First-principles data

At the DFT-r2SCAN level, the B interstitial in the (211) twin boundary of WSi2 with the C11b structure (one solute atom per 0.85 nm²) (remark: not checked against measurements) shows a ΔE_seg,FS of an interstitial solute from bulk WSi2, no solute repositioning after cleavage (negative if bound) of -2.06 eV.